Within r2SCAN meta-GGA, Ar at the Σ5 (310)[001] symmetric tilt grain boundary in fcc Cu (substituting for Cu 1.1 Å from the boundary plane, one solute atom per 0.81 nm²) (remark: this method missed its lab check) is found to have a segregation energy from a substitutional site in bulk Cu (negative if bound) of -1.41 eV.